Simulation summary

[HSE12] BaAsF [Cmcm]: calculated E_gap = 0.00 eV